formula; space group; system; functional; calculated energy gap [eV]
Mo2Cr2C3; C2/m; under uniaxial strain of -0.75% in the [010] direction; PBEsol; 0.00